the gas-phase dissociative ionization e⁻ + SiH3CH2SiH2Me → SiH3CHSiH2CH3⁺ (rearranged) + H + 2 e⁻ (parent molecule: 1,3-disilabutane) was studied in ωB97M-V//ωB97X-D3(BJ) (remark: not checked against measurements), where its thermochemical threshold energy at 0 K equals 10.09 eV. Within CCSD(T)//ωB97X-D3(BJ), electron ionization of gaseous PCl with loss of a neutral chlorine atom to leave P⁺ + 2e⁻ (remark: not checked against measurements) is found to have a thermochemical threshold energy at 0 K of 13.68 eV. Within B2GP-PLYP-D3(BJ)//ωB97X-D3(BJ), dissociative ionization of gaseous CHClI into CClI + H⁺ + 2 e⁻ by electron impact (remark: not checked against measurements) is found to have a thermochemical threshold energy at 0 K of 17.37 eV. the gas-phase ion-pair formation e⁻ + Ti(NCO)(OMe)3 → Ti(OMe)3⁺ + NCO⁻ + e⁻ was studied in B2GP-PLYP-D3(BJ)//ωB97X-D3(BJ) (remark: not checked against measurements), where its thermochemical threshold energy at 0 K equals 7.45 eV. Within r2SCAN-D4//ωB97X-D3(BJ), the Mg⁺ + O⁻ ion-pair channel in gas-phase electron–MgO collisions (remark: not checked against measurements) is found to have a thermochemical threshold energy at 0 K of 8.50 eV. the gas-phase dissociative electron attachment e⁻ + InMe2Br → InMeBr + CH3⁻ was studied in r2SCAN-D4//ωB97X-D3(BJ) (remark: not checked against measurements), where its thermochemical threshold energy at 0 K equals 2.48 eV. the gas-phase dissociative ionization e⁻ + Ga(O)Me → GaMe⁺ + O + 2 e⁻ was studied in ωB97M-V//ωB97X-D3(BJ) (remark: not checked against measurements), where its thermochemical threshold energy at 0 K equals 12.04 eV. the gas-phase dissociative ionization e⁻ + GeH2(NMe2)2 → GeH2(NMe2) + NMe2⁺ + 2 e⁻ was studied in r2SCAN-D4//ωB97X-D3(BJ) (remark: not checked against measurements; a ground state's spin is unsure; the ion is taken intact, though it has a lower isomer), where its thermochemical threshold energy at 0 K equals 11.25 eV. the gas-phase dissociative ionization e⁻ + As(OMe) → As⁺ + OCH3 + 2 e⁻ was studied in ωB97M-V//ωB97X-D3(BJ) (remark: not checked against measurements; an atom's spin-orbit lowering may be too small), where its thermochemical threshold energy at 0 K equals 12.29 eV. Within r2SCAN-D4//ωB97X-D3(BJ), electron-attachment-induced SiH3 loss from gas-phase Rh(SiH3)(CO)2 giving Rh(CO)2⁻ (remark: not checked against measurements) is found to have a thermochemical threshold energy at 0 K of 0.55 eV. Within PBE0-D3(BJ)//ωB97X-D3(BJ), the gas-phase dissociative electron attachment e⁻ + SiF3(OMe) → SiF2(OMe)⁻ + F (remark: not checked against measurements) is found to have a thermochemical threshold energy at 0 K of 4.84 eV. Within r2SCAN-D4//ωB97X-D3(BJ), the gas-phase dissociative electron attachment e⁻ + AlH(OEt) → AlH + OEt⁻ (remark: not checked against measurements) is found to have a thermochemical threshold energy at 0 K of 2.04 eV. Within B2GP-PLYP-D3(BJ)//ωB97X-D3(BJ), the gas-phase ion-pair formation e⁻ + SeH(SiH3) → Se(SiH3)⁺ + H⁻ + e⁻ (remark: not checked against measurements) is found to have a thermochemical threshold energy at 0 K of 11.70 eV. the gas-phase dissociative electron attachment e⁻ + AlMe(tBu) → Al(tBu) + CH3⁻ was studied in B2GP-PLYP-D3(BJ)//ωB97X-D3(BJ) (remark: not checked against measurements), where its thermochemical threshold energy at 0 K equals 1.91 eV. the gas-phase dissociative electron attachment e⁻ + BMe2(NH2) → BMe(NH2)⁻ + CH3 was studied in B2GP-PLYP-D3(BJ)//ωB97X-D3(BJ) (remark: not checked against measurements), where its thermochemical threshold energy at 0 K equals 4.41 eV. Within ωB97M-V//ωB97X-D3(BJ), the gas-phase ion-pair formation e⁻ + GaMe2(vinyl) → GaMe(vinyl)⁺ + CH3⁻ + e⁻ (remark: not checked against measurements) is found to have a thermochemical threshold energy at 0 K of 9.16 eV. Within B2GP-PLYP-D3(BJ)//ωB97X-D3(BJ), the gas-phase dissociative ionization e⁻ + CFBr → CBr + F⁺ + 2 e⁻ (remark: this method's mean absolute error is over its lab check's limit) is found to have a thermochemical threshold energy at 0 K of 22.25 eV. Within CCSD(T)//ωB97X-D3(BJ), the dissociative attachment process e + SeO3 → O⁻ + SeO2 in the gas phase (remark: not checked against measurements) is found to have a thermochemical threshold energy at 0 K of 0.66 eV. the gas-phase dissociative electron attachment e⁻ + SiMe(OH)2 → SiMe(OH) + OH⁻ was studied in PBE0-D3(BJ)//ωB97X-D3(BJ) (remark: not checked against measurements), where its thermochemical threshold energy at 0 K equals 2.38 eV. the gas-phase dissociative ionization e⁻ + La(vinyl)Cl2 → LaCl2⁺ + C2H3 + 2 e⁻ was studied in r2SCAN-D4//ωB97X-D3(BJ) (remark: not checked against measurements), where its thermochemical threshold energy at 0 K equals 9.13 eV. Within ωB97M-V//ωB97X-D3(BJ), dissociative ionization of gaseous SiFClBrI into SiFBrI + Cl⁺ + 2 e⁻ by electron impact (remark: not checked against measurements) is found to have a thermochemical threshold energy at 0 K of 17.66 eV. the ion-pair process e⁻ + P(SiH3)2 → [P(SiH3)]⁻ + [SiH3]⁺ + e⁻ (gas phase) was studied in ωB97M-V//ωB97X-D3(BJ) (remark: not checked against measurements), where its thermochemical threshold energy at 0 K equals 9.28 eV. Within B2GP-PLYP-D3(BJ)//ωB97X-D3(BJ), the ion-pair process e⁻ + B(CF3)2 → [B(CF3)]⁻ + [CF3]⁺ + e⁻ (gas phase) (remark: not checked against measurements) is found to have a thermochemical threshold energy at 0 K of 11.34 eV. the gas-phase ion-pair formation e⁻ + CH2Cl → CHCl⁺ + H⁻ + e⁻ was studied in r2SCAN-D4//ωB97X-D3(BJ) (remark: not checked against measurements), where its thermochemical threshold energy at 0 K equals 12.82 eV.